First-principles data

formula; symmetry; method; remark; volume per atom [Å3/atom]
Rb4PtP2; C2/m; r2SCAN; -; 38
ScNi4Pt; Cmmm; PBEsol; -; 13
Pd5Au3; Cmmm; HSE06; -; 16
ordered KI0.75Cl0.25; Pm-3m; AM05; -; 43
InAl3As2P2; Pmm2; PET-OMat-S (machine-learned potential); -; 23
Y4N2STeSe; Cm; PET-OMat-S+D3(BJ) (machine-learned potential); -; 22
Ni3AuC; R-3m; SevenNet-0 (machine-learned potential); -; 11
Sr6SiSn2; P-62m; PET-MAD-S 1.6 (machine-learned potential); -; 37
Sr2TiPtO6; I4/m; HSE06; -; 12
Ni9Ag2AuC3; P-3m1; optPBE-vdW; -; 11
HfZrNb2Si2; I4mm; r2SCAN; -; 18
Au3Sn2Bi2; C2/m; r2SCAN; -; 26
Rh2Co3; R-3m; PBEsol; -; 12
double perovskite CaHe2ZrF6; -; PBEsol; -; 15
Rh2Pt3; I4/mmm; PET-OMat-S (machine-learned potential); -; 15
Th2Ge; I4/mcm; SevenNet-0 (machine-learned potential); -; 28
Mg2ZnCd2O5; Cm; r2SCAN; -; 13
Ti2Mo2Rh; I4/mmm; PET-OMat-S (machine-learned potential); -; 15
InGaV2O8; P2; r2SCAN; -; 10
SrCa3Pd4P4; Pmm2; MACE-MPA-0 (machine-learned potential); -; 20
Mo4Mn5CrFe2; C2/m; PET-OMat-S (machine-learned potential); -; 12
BaSr5N3H3; P31m; PBEsol; -; 19
AgBi2S3F; P21/m; HSE06; doubtful: it relaxed to a cell whose proportions differ from the given one's by over 8%; 23
BaSnO2; Pmmn; MACE-MPA-0 (machine-learned potential); -; 25
Sc8C2N2SeS3; C2/m; r2SCAN; -; 15
KLiMnCl6; P312; HSE06; -; 27
BaSrSnTiO6; F-43m; rigid-ion Morse (force field); -; 13
Sr2Ca2SiGe; Imma; optPBE-vdW; -; 32
TiVO4; Pmma; r2SCAN; -; 11
Rb2MgClBr3; Immm; r2SCAN; -; 33
Ti6CuAl2; P-62m; PBEsol; -; 16
LiHg2InS4; Pmn21; HSE06; -; 24